Simulation summary

CsAuO2 (Cmcm)
functional: G0W0 with spin-orbit coupling
calculated bandgap: 4.06 eV